Simulation summary

Calculations on a neutral V vacancy (8-fold site) in V3Pd2 [I4/mmm] (25-atom cell) with r2SCAN meta-GGA yield an average outward relaxation of the first-neighbor shell around the defect of -0.060 angstrom and a max. displacement of host atoms of 0.068 angstrom. Calculations on NbPtGe(0 0 1) surface [Pnma, orthorhombic] (t_film = 3.7 Å) with HSE06 hybrid DFT yield a DOS within ~0.2 eV of EF of 0.517 states/eV per atom. With GGA-PBEsol, we obtain for ScMnSi [Pnma, orthorhombic] an atomic volume of 15 A^3/atom. With GGA-PBEsol, we obtain for a neutral vacancy on the vanadium sublattice (site 4 of 7) in V₁₅W [Cmmm, orthorhombic] (32-atom supercell, W-rich conditions) an E_form of 2.9 eV. Calculations on Sc₂Pt₂In [P4/mbm, tetragonal] with r2SCAN meta-GGA yield an enthalpy of formation of -1.2 eV/atom. Calculations on Al₂MnWO₈(0 1 0) surface [Cmmm, orthorhombic] (t_film = 9.7 Å) with HSE06 hybrid DFT yield a maximum site-projected spin moment of 2.776 μB. Calculations on MgFe₂P₂O₈ [P1, triclinic] with PBEsol+DMFT yield a largest persistent d-electron local moment in the paramagnet of 3.870 μB and a largest unscreened (instantaneous) d-shell local moment of 3.888 μB. With optB88-vdW, we obtain for a film, in (100) orientation, of Nb₂Se (about 14 Å thick, with vanadium in place of the outermost niobium) a work function of 3.9 eV. With r2SCAN meta-GGA, we obtain for a tin-for-indium substitution in Np₂Pd₂In [P4/mbm, tetragonal] (1 in every 6 substituted) (remark: not the ground state; doubtful: it includes the strain energy of another functional's geometry) a ΔE_sub of -1.6 eV. Calculations on In₂Sn(0 0 1) surface [C2/m, monoclinic] (t_film = 13.0 Å) with DFT-LDA yield a work function of 4.4 eV. With HSE06 hybrid DFT, we obtain for an antimony-for-bismuth substitution (site 2 of 4) in GeBi₄S₇ [Cm, monoclinic] (1 in every 12 substituted) a computed widest band gap in the vicinity of the Fermi level of 1.342 eV and a computed energy of the lowest unoccupied state relative to the highest occupied state of 1.342 eV. Calculations on Ta₃Ir₃RuAl [I4/mmm, tetragonal] with PET-OMat-S (machine-learned potential) yield a Hill shear modulus of 96.06 GPa, an isotropic Young's modulus in the Voigt–Reuss–Hill (VRH) scheme of 255.0 GPa, a highest zone-center phonon frequency of the computed cell of 351.6 cm^-1, an E_mix (ref. Ta₃Ru₄Al and Ta₃Ir₄Al, both P4/mmm) of 14.39 meV atom⁻¹, a Poisson's ratio from the Hill-averaged bulk and shear moduli of 0.327 and a vL (polycrystal) of 4.736 km/s. Calculations on NaIBr3 [P-1] with GGA-PBEsol yield an enthalpy of formation of -0.8 eV/atom. With HSE06 hybrid DFT, we obtain for titanium disilicide [C2/c, monoclinic] a DOS within ~0.4 eV of EF of 0.214 states/eV per atom. With GGA-PBEsol, we obtain for a selenium-for-sulfur substitution (site 1 of 2) in Cd₂OS [Cm, monoclinic] (with 12.5% selenium) a computed energy of the lowest unoccupied state relative to the highest occupied state of 0.000 eV. Calculations on Pb₃Zn₂S₅(0 1 0) surface [C2/m, monoclinic] (t_film = 6.1 Å) with HSEsol+SOC yield a conduction band minimum below the vacuum level of 4.4 eV. Calculations on Sr₂MgGa₇ [P-4m2, tetragonal] with r2SCAN meta-GGA yield a DOS within ~0.4 eV of EF of 0.237 states/eV per atom. Calculations on Cu₂Au₃Sn [P1, triclinic] with DFT-LDA (remark: doubtful: the cells may differ in a second way, such as a distortion that only some of them made, so their differences needn't come from the stated change) yield a DOS within ~0.4 eV of EF of 0.315 states/eV per atom. Calculations on KNOF₂(1 0 0) surface [Pnma, orthorhombic] (t_film = 3.4 Å) with HSE06 hybrid DFT yield an ionization energy of 7.6 eV. Calculations on Hf₂MoO₆ [C2/m, monoclinic] with GGA-PBEsol yield a 589 nm reflectivity of 20.87 %, a refractive index at a wavelength of 589 nm of 2.660, a k at 589 nm of 0.223, a refractive index at a wavelength of 193 nm of 2.463 and a k at 193 nm of 1.005. Calculations on an arsenic-for-selenium substitution in a sheet of GeSSe (with 8.33% arsenic) with HSE06 hybrid DFT (remark: doubtful) yield a computed widest band gap in the vicinity of the Fermi level of 0.646 eV. Calculations on SrMg₄Ag₂(0 0 1) surface [P4₂/mnm, tetragonal] (t_film = 9.1 Å) with r2SCAN meta-GGA yield a DOS within ~0.2 eV of EF of 0.319 states/eV per atom. Calculations on LaNi₂Al₅(0 1 0) surface [Immm, orthorhombic] (t_film = 14.0 Å) with MACE-MPA-0 (machine-learned potential) yield an E_surf of 1.5 J/m². With r2SCAN meta-GGA, we obtain for Sc7AlN8 [P2/m] a unit cell dimension a of 5.469 angstrom, a lattice parameter b of 3.152 angstrom and a lattice constant c of 10.45 angstrom. Calculations on MgZnSi₂P₄ [I-4, tetragonal] with SCAN+rVV10 yield a direction-averaged hole mass mh (harmonic mean) of 0.335 mₑ. Calculations on perovskite strontium hafnium sulfide with DFT-LDA yield a computed widest band gap in the vicinity of the Fermi level of 1.321 eV and a computed energy of the lowest unoccupied state relative to the highest occupied state of 1.321 eV. With GGA-PBEsol, we obtain for KTlAu₂Te₂(11-20) surface [P-3m1, trigonal] (t_film = 7.0 Å) an E_surf of 0.3 J/m². Calculations on CaNi₂(10-10) surface [P6₃/mmc, hexagonal] (t_film = 4.3 Å) with GGA-PBEsol yield a DOS within ~0.2 eV of EF of 1.196 states/eV per atom, a spin polarization ratio near the Fermi energy of -43.15 % and a maximum site-projected spin moment of 0.358 μB. Calculations on FeCoPd₂ [I4/mmm, tetragonal] with GGA-PBEsol yield a min. optical phonon freq. at Γ (imag. as negative) of 124.0 cm^-1. Calculations on a tantalum-for-zirconium substitution (14-fold site) in Zr₃Pt₅ [P4/mmm, tetragonal] (1 in every 12 substituted) with r2SCAN+SOC yield a DOS within ~0.4 eV of EF of 0.459 states/eV per atom. With r2SCAN meta-GGA, we obtain for a niobium-for-vanadium substitution (site 1 of 9) in V₉Te₈ [P1, triclinic] (1 in every 18 substituted) a unit cell dimension a of 7.144 angstrom, a lattice parameter b of 7.238 angstrom, a lattice constant c of 7.565 angstrom, a mean distance between the dopant and its 8 nearest neighbours of 2.784 angstrom and a volumetric strain based on volume per atom of 0.705 %. With DFT-LDA, we obtain for a sulfur-for-nitrogen substitution in ZnHfN₂ [I-42d, tetragonal] (1 in every 16 substituted) (remark: doubtful: it includes the strain energy of another functional's geometry) a ΔE_sub of 1.5 eV.